First-principles data

According to r2SCAN meta-GGA, Sc2TiN2 in Immm (on the lattice of Sc2ZrN2) has a density of states within about 0.2 eV of the Fermi level of 0.612 states/eV per atom, a Drude plasma energy (mean over directions) of 3.691 eV and a resistivity times mean free path, ρλ (mean over directions) of 13.49 10⁻¹⁶ Ω m².
At the PET-MAD-S 1.6 (machine-learned potential) level, hexagonal MgTi4InN2 in P-6m2, no. 187 shows a bulk modulus of 115 GPa.
At the HSE06 hybrid DFT level, monoclinic Ag2Na3H5 in C2/m, no. 12 shows a calculated smallest direct gap of 2.625 eV and a hole mass (harmonic mean over directions) of 0.987 m_e.
At the DFT-LDA level, hexagonal Mo4Al3 in P6/mmm, no. 191 shows a calculated band gap of 0.0 eV.
According to MACE-MPA-0 (machine-learned potential), cubic lead(II) metasilicate in Pm-3m, no. 221 has a lowest optical phonon at the zone centre (negative if imaginary) of -128.6 cm⁻¹.
At the AM05 level, Hf2MoSiC4 in P3m1 (+2.25% uniaxial strain along [1-100]) shows a volume of 14 Å³ per atom.
According to SOGGA, YTiInGa in F-43m (on the lattice of YScInGa) has a density of states within about 0.2 eV of the Fermi level of 1.152 states/eV per atom, a mean Fermi velocity of 2.462 10⁵ m/s, a spin polarisation near the Fermi level of 50.09 % and a largest spin moment on one atom of 0.804 μB.
At the HSE06 hybrid DFT level, AlGa3P2Sb2 in Pm shows a calculated band gap of 0.9 eV.
According to r2SCAN meta-GGA, In5AlP3As3 in P3m1 has a calculated smallest direct gap of 0.792 eV.
At the r2SCAN meta-GGA level, tetragonal AgBSe2 in I-42d, no. 122 (remark: without LO-TO splitting) shows a highest zone-center phonon frequency of 578 cm⁻¹.
At the vdW-DF-cx level, hexagonal W2C3 in P6_3/mmc, no. 194 shows a volume of 10 Å³ per atom.
According to PBEsol+SOC, trigonal Fe9AlZn2 in P-3m1, no. 164 has a net magnetic moment of 1.8 μB per atom.
According to HSE06 hybrid DFT, Mg4LaY in F-43m has a density of states within about 0.2 eV of the Fermi level of 0.778 states/eV per atom.
At the r2SCAN meta-GGA level, NaVCl6 in R-3 (remark: doubtful) shows a mean electron effective mass of 3.76 electron masses.
According to DFT (PBEsol), rhombohedral In3Al4P7 in R3m, no. 160 (+2.4% strain applied along the [1-100] axis) has a static dielectric constant of 12.
At the HSE06 hybrid DFT level, Nb3VNi4 in I4mm shows a formation energy of -0.1 eV per atom.